Simulation summary

1. AlLiNa2H6 in No. 225, -2% uniaxial strain along [110]: PBEsol (remark: doubtful) CBM effective mass 0.43 m0
2. Y2ZnSe4 in No. 121: GLLB-SC CBM effective mass 0.86 m0
3. TeI, sheet, +0.75% biaxial strain in its plane: PBEsol CBM effective mass 0.20 m0
4. SnZrSr2O6 in No. 25: PBEsol CBM effective mass 0.32 m0
5. BaSnO3 (barium stannate) in No. 74, on the lattice of SrSnO3: PBEsol CBM effective mass 0.20 m0 [measured: BaSnO3 (cubic perovskite, Pm-3m): electron mass 0.36 m_e (film, 7.6e+20 carriers per cm³, degenerate n-type, raised by nonparabolicity)]
6. Hf2TiSiO8 in I-4m2: PBE+U CBM effective mass 2.10 m0
7. KNbO2S in P4mm: rSCAN (remark: doubtful) CBM effective mass 0.54 m0
8. BaSnGe3O9 in P-6c2: PBEsol CBM effective mass 0.37 m0
9. wurtzite cadmium sulfide, +2.25% shear strain between [11-20] and [0001]: r²SCAN CBM effective mass 0.16 m0 [measured: unstrained CdS (P63mc): electron mass 0.21 m_e (average weighted mass)]
10. ordered Li2TiSn0.5Si0.5O5 in No. 115: WC CBM effective mass 2.22 m0
11. Al6P5As in P3m1, at 2 GPa: PBE CBM effective mass 0.32 m0
12. Na6AsPS4Se4 in P1, +1% biaxial strain in the (001) plane, other dimensions held: PBEsol CBM effective mass 0.51 m0
13. VBi2PO8 in No. 82: PBE CBM effective mass 2.23 m0
14. marcasite-type RuAs2 in Pnnm, +0.75% uniaxial strain along [010]: PBE+SOC CBM effective mass 0.83 m0
15. ordered Ga0.5Al0.5As0.5Sb0.5 in No. 160: revTPSS CBM effective mass 0.08 m0
16. ordered Ge0.75Si0.25O2 in No. 148, +1.6% uniaxial strain along [1-100]: PBE+D3 CBM effective mass 0.19 m0
17. ordered In0.75Ga0.25Se0.75S0.25 in No. 156: r2SCAN+rVV10 CBM effective mass 0.13 m0
18. GeTiO4 in No. 113, +1.6% biaxial strain in the (001) plane: PBE CBM effective mass 1.45 m0
19. wurtzite magnesium oxide: PBE CBM effective mass 0.35 m0
20. ordered In0.8Al0.2P in No. 160, -1% uniaxial strain along [0001]: vdW-DF-cx CBM effective mass 0.09 m0
21. CuAuK2O4 in No. 38: PBEsol+U CBM effective mass 1.37 m0
22. α-silicon nitride in No. 159: r²SCAN CBM effective mass 0.68 m0 [measured: Si3N4 (amorphous): electron mass 0.5 m_e (film, approximate value)]
23. ordered SnZn0.5Cd1.5S0.5Se2.5 in No. 156: PBE CBM effective mass 0.23 m0
24. ordered Ga0.25Al0.75As in No. 8, +3% shear strain between [001] and [010]: r²SCAN CBM effective mass 0.17 m0
25. Ga5InP6 in No. 8: PBE CBM effective mass 0.12 m0
26. ZnCdSSe in Pm, -1% uniaxial strain along [010]: PBE CBM effective mass 0.10 m0
27. Sn2Ge2SeTe3, sheet, +1.6% biaxial strain in its plane: rev-vdW-DF2 CBM effective mass 0.34 m0
28. cesium silver antimony bromide double perovskite in No. 225: PBE CBM effective mass 0.27 m0
29. β-Ge3N4 in P63/m, +2.25% uniaxial strain along [1-100], other dimensions held: PBE CBM effective mass 0.20 m0
30. ordered W0.5Mo0.5S2 in No. 187, -1.2% biaxial strain in the (0001) plane: GFN1-xTB (tight binding) (remark: doubtful: it relaxed to a cell whose proportions differ from the given one's by over 8%) CBM effective mass 0.93 m0
31. AuAlTi2O6 in Pmm2, at 15 GPa: PBE (remark: doubtful) CBM effective mass 2.05 m0
32. HfSnPb2O6 in No. 123: PBE CBM effective mass 0.28 m0